- Ti$_2$Pt$_2$AlSb (titanium platinum aluminum antimonide) [I$\bar{4}$2d]: r2SCAN hole-polaron mass m$_{pol}$ 2.3 m0
- CuInO(PO$_4$) [Pnma], neutral indium vacancy (VIn), In-rich: r2SCAN (remark: ends as Cu on In's site, 3.4 Å from a vacancy of Cu) defect formation enthalpy ΔH$_f$ 7.34 eV
- BaSrBiF$_2$ (barium strontium bismuth fluoride) [I4mm]: r2SCAN+rVV10 visible light transmittance of a 10 nm film 86 %
- Ca2LaNbO6 [Pc], Ti on Nb's site, in the growth that favours it most: r2SCAN with HSE06 band edges ΔE$_f$(q = 0) with the Fermi energy at the VBM 1.48 eV, ΔE$_f$(q = -1) with the Fermi energy at the VBM 2.66 eV
- cubic platinum diphosphide (100)/cubic copper niobium sulfide (100) heterointerface: r2SCAN+rVV10 with HSE06 band edges (remark: this method missed its lab check) valence band offset (PtP$_2$ relative to Cu$_3$NbS$_4$) 0.47 eV
- CuAlCr$_4$Te$_8$ (copper aluminum chromium telluride) [F$\bar{4}$3m]: r2SCAN with spin–orbit coupling orbital moment per Cr atom (M ∥ c) 0.021 μ_B, orbital moment of Cr for a-axis magnetisation 0.021 μ_B
- intermetallic Zr$_4$Ru$_3$Ir [Pmmm], Mössbauer signal from 193Ir nuclei: r2SCAN ΔE$_Q$(Ir) 1.05 mm/s, main component V$_{zz}$ of the EFG tensor at Ir 6.81 ×10²¹ V/m², asymmetry parameter η of the Ir EFG tensor 0.15
- monolayer bismuth oxybromide supported on molybdenum(110): r2SCAN+rVV10 with HSE06 band edges (remark: this method failed a lab check: a barrier's change between two contacts, against spectra) barrier height Φ$_{Bn}$ -0.738 eV
- Bi$_{0.63}$Ti$_{0.24}$Ge$_{0.13}$O$_x$ glass: r2SCAN (remark: a learned potential made the glass) ε(0) 27.517
- NaCaMnBr$_6$ (sodium calcium manganese bromide) [P312]: HSE06 maximum absolute local magnetic moment on Mn (atomic-sphere integration) 4.18 μ_B, maximum absolute local magnetic moment on Br (atomic-sphere integration) 0.13 μ_B
- BaSi$_4$O$_9$ [P321], barium self-interstitial (Ba$_\text{i}$), in the growth that favours it most: r2SCAN with HSE06 band edges (remark: further charges may be stable) formation energy ΔE$_f$ with the Fermi level at the center of the bandgap 3.08 eV
- intermetallic Zr$_2$PtBe$_2$ [P4/mbm]: r2SCAN main component V$_{zz}$ of the EFG tensor at Pt 43.1 ×10²¹ V/m², asymmetry parameter η of the Pt EFG tensor 0.00
- Ce$_2$(CN$_2$)NCl [Cmmm], at 600 K: r2SCAN lattice thermal conductivity κ$_L$ in the a direction 1.4 W m-1 K-1, lattice thermal conductivity κ$_l$ in the b direction 1.6 W m-1 K-1, c-axis lattice thermal conductivity 2.6 W m-1 K-1
- MgP2 [Cmce], holes: r2SCAN with spin–orbit coupling (remark: The undoped crystal's own electrons and holes change the coefficient by 10 μV/K or more up to 10¹⁸ per cm³ at 900 K, and the second set's often at heavier doping and lower temperature too. Those values hang on the gap, and on giving electrons and holes the same relaxation time. r2SCAN usually makes a gap too narrow. HSE06 gives these bands a gap of 1.30 eV) peak thermoelectric power factor per relaxation time at 600 K for a thermopower magnitude of 100 μV/K or more 16 ×10¹⁰ W/(m K² s)
- BIBO (BiB$_3$O$_6$), at 300 K: r2SCAN a-axis κ$_{ph}$ within one 100 nm crystallite 6.9 W m-1 K-1, lattice contribution to the thermal conductivity along b within one grain of size 100 nm 3.0 W m-1 K-1, κ$_L$ along c in a single 100 nm grain 2.7 W m-1 K-1
- hexagonal nickel antimonide (10$\bar{1}$0) on trigonal germanium dioxide (10$\bar{1}$0): r2SCAN+rVV10 (remark: this method failed a lab check: work of separation) W$_{sep}$ 0.45 J m-2
- CsLiF2 [C2/c], holes: r2SCAN with spin–orbit coupling (remark: The holes are so heavy that they may hop rather than move in bands, which the calculation assumes) (S²σ/τ)_max at T = 900 K 13 ×10¹⁰ W/(m K² s)
- ordered Y$_2$Mg$_{0.5}$Zn$_{0.5}$ [P4/mmm]: r2SCAN asymmetry parameter η of the Mg EFG tensor 0.00, asymmetry parameter η of the Zn EFG tensor 0.00
- FeRhS$_4$ (iron rhodium sulfide) [P2$_1$/c]: r2SCAN with spin–orbit coupling orbital moment of Fe with magnetisation in the [1 0 −0.79] direction 0.010 μ_B, orbital moment of Rh with magnetisation in the [1 0 −0.79] direction 0.014 μ_B, orbital magnetic moment of rhodium with spins along the b axis 0.018 μ_B
- Ba$_3$Sr$_2$As$_3$ (barium strontium arsenide) [P6$_3$/mcm]: r2SCAN+rVV10 shifted to the HSE06 gap birefringence Δn at long wavelengths 0.165, Δn(589 nm) 0.017
- AgNi$_6$S$_8$ (silver nickel sulfide) [R$\bar{3}$]: HSE06 computed electronic band gap 0.23 eV
- K$_2$AmTeO$_6$ [Fm$\bar{3}$m]: HSE06 computed E$_g$^dir 2.28 eV
- GaAl7O12 [R-3], Mn on Ga's site, in the growth that favours it most: r2SCAN with HSE06 band edges formation energy ΔE$_f$ with the Fermi level at the center of the bandgap 0.49 eV
- IrO3 [P6322], 193Ir Mössbauer spectrum: r2SCAN ΔE$_Q$(Ir) 1.56 mm/s, main component V$_{zz}$ of the EFG tensor at Ir 10.1 ×10²¹ V/m², asymmetry parameter η of the Ir EFG tensor 0.00